Computed values

a-SiO2 surface at a coverage of 4.1 OH/nm², band of the Ru-C stretch of CH bonded to two C and Ru (the higher in wavenumber of 2 such; 2 modes per cell) at the reacting site before the step O-H* + O-Ru(EtCp)* → (O)2Ru* + EtCpH (earlier: Ru(EtCp)(dmpd) binds at O-H and loses dmpd as Hdmpd; dmpd = 2,4-dimethylpentadienyl), computational cell 1.5 nm² in area by PBEsol (remark: not checked against measurements; one small patch, and a learned potential made the glass; less sure, as it couples to atoms that were held) -> surface-normal component of the infrared intensity per cell 2.8 km/mol